Computed values

According to r2SCAN, tetragonal InAl4Sb5 (I-4m2, tetragonal) has a formation energy of -0.26 eV per atom.
At the optB86b-vdW level, monoclinic BaWAs3 (C2/m, monoclinic) (remark: doubtful: it includes the strain energy of another functional's geometry) shows a formation energy of -0.23 eV per atom.
According to OFR2, cubic AgCr4NiS8 (F-43m, cubic) (remark: doubtful: it includes the strain energy of another functional's geometry) has a formation energy of -0.74 eV per atom.
At the LDA level, NbS2Cl2 (C2/m) (remark: doubtful: it includes the strain energy of another functional's geometry) shows a formation energy of -1.24 eV per atom.
At the optB86b-vdW level, hexagonal ZrZn2 (P6_3/mmc, hexagonal) shows a formation energy of -0.25 eV per atom. Measurements on ZrZn2 (Fd-3m) find a formation enthalpy of -148 kJ/mol (298 K).
According to PBEsol, tetragonal CdInAlSe4 (I-4, tetragonal) has a formation energy of -0.66 eV per atom.
According to RPA@r2SCAN, trigonal KTlS (P3m1, trigonal) has a formation energy of -0.87 eV per atom.
According to rSCAN, tetragonal BeCu2SnTe4 (I-4, tetragonal) (remark: doubtful: it includes the strain energy of another functional's geometry) has a formation energy of -0.25 eV per atom.